Q: What does HISS give for tetragonal Al₂ZnGeN₄ (P4̄2m)?
A: The computed HISS band gap is 4.80 eV and the computed HISS minimum direct gap minus fundamental gap is 0.00 eV.

Task: estimate the r²SCAN result for orthorhombic Al₃Ni₂Ge (Pnma).
Answer: photon-energy span of the hyperbolic band 0.00 eV, C*_ab 12, lightness index L* 68, redness (a*) 11, b* value -5 and minimum plasma frequency over polarization directions 5.69 eV